Simulation summary

Ag2GeSiS4 (space group Pmn2_1, no. 31) | r²SCAN | upper-bound estimate of the polarization reversal barrier Eb 141 meV/atom | polar well depth ΔE per atom (upper bound) 141 meV/atom | upper bound on the ideal switching field 37.7 MV/cm | E_nonpolar − E_polar 141 meV/atom